First-principles data

Calculations on In4Al3P7 (space group R3m) with GFN1-xTB (tight binding) yield a bulk modulus of 69 GPa.
Calculations on Ba4SrO5 (space group I4/mmm) with DFT (PBE) yield a hole mass (harmonic mean over directions) of 1.031 m_e.
Calculations on MgAg2In (space group Fm-3m) with r2SCAN meta-GGA yield a density of states within about 0.2 eV of the Fermi level of 0.195 states/eV per atom and a mean Fermi velocity of 14.66 10⁵ m/s.
With DFT (PBE), we obtain for rhombohedral Mg2Sn2As3 (space group R3m) ((10-10) plane strained biaxially by -1%) a strain normal to the (10-10) plane of 0.729 %.
With DFT-LDA, we obtain for monoclinic NbPtS2Se2 (space group C2/m) (cell parameters taken from VPtS2Se2) a density of states within about 0.2 eV of the Fermi level of 0.624 states/eV per atom.
With PET-OMat-S (machine-learned potential), we obtain for monoclinic TaMoCo3Ni3 (space group Pm) (remark: without LO-TO splitting) a top optical phonon of 278 cm-1.
Calculations on orthorhombic TiTaW2Co12 (space group Amm2) ((001) plane strained biaxially by +0.75%) with DFT (PBEsol) yield a volume of 11.3 Å³/atom.
With DFT (PBEsol), we obtain for Zr10AlGaSn6 (space group P-31m) a volume of 20.9 Å³/atom.
With MACE-MPA-0 (machine-learned potential), we obtain for cubic perovskite BaNbO3 (space group Pm-3m) an energy of formation of -2.91 eV/atom.
With PET-OMAD-S (machine-learned potential), we obtain for GaScInN3 (space group Imm2) a lowest optical phonon at the zone centre (negative if imaginary) of -97.17 cm⁻¹.
With DFT-LDA, we obtain for rutile SnO2 (space group P42/mnm) (+1.5% uniaxial strain along [001]) an energy relative to the unstrained cell of 2.531 meV/atom and a uniaxial stress, positive in tension of 4.654 GPa.
With DFT (PBEsol), we obtain for PbBi (space group P-6m2) a volume of 30.0 Å³/atom.
With DFT (PBEsol), we obtain for trigonal NbRuMo (space group P3m1) a volume of 15.4 Å³/atom.
With DFT (PBE), we obtain for YbSi (space group Cmcm) (+2% biaxial strain in the (100) plane) a longest distance from Yb to its first shell of neighbours of 3.954 Å and a strain normal to the (100) plane of -1.297 %.
With DFT (PBEsol), we obtain for tetragonal SiTi (space group I-4m2) a density of 4.077 g/cm³, a lattice constant c of 2.688 Å and a mean distance from the Ti site to its 6 nearest neighbours of 2.557 Å. In the lab, SiTi (orthorhombic, Pnma) shows a density of 4.34 g/cm³ (printed as specific gravity).
With DFT (PBE), we obtain for a freestanding sheet of ordered Sb2Se1.5Te1.5 (remark: doubtful: the gap is so narrow that the bands may be inverted) a hole mass (harmonic mean over directions) of 0.444 m_e.
Calculations on rhombohedral ordered Mg0.5Zn0.5Se (space group R3m) (at 4.5 GPa) with GLLB-SC yield a hole mass (harmonic mean over directions) of 0.395 m_e.
With PET-OMat-S (machine-learned potential), we obtain for bcc Fe (space group Im-3m) (+1% biaxial strain in the (001) plane) an energy relative to the unstrained cell of 1.614 meV/atom and a mean in-plane stress, positive in tension of 2.212 GPa.
Calculations on hexagonal Lu2InGaO6 (space group P-6m2) with r2SCAN meta-GGA yield a volume of 12.9 Å³/atom.
With DFT (PBEsol), we obtain for triclinic In12P6As3BiSb2 (space group P1) a lattice constant a of 8.646 Å, a lattice constant b of 9.646 Å, a lattice constant c of 9.662 Å, a density of 5.441 g/cm³ and a mean distance to the nearest neighbour of 2.596 Å.
Calculations on tetragonal CaMgS2 (space group P4/mmm) with revTPSS (remark: doubtful: it includes the strain energy of another functional's geometry) yield an energy of formation of -1.84 eV/atom.
Calculations on hexagonal ordered Hf0.5Ti0.5C (space group P-6m2) with DFT (PBE) yield a volume of 11.3 Å³/atom.
With HSE06 hybrid DFT, we obtain for Gd3CeO4 (space group Amm2) (at 15 GPa) a net moment of 3.23 μB/atom.
With DFT (PBEsol), we obtain for α-silicon nitride (space group P31c) ((11-20) plane strained biaxially by +1%) a strain normal to the (11-20) plane of -0.661 %.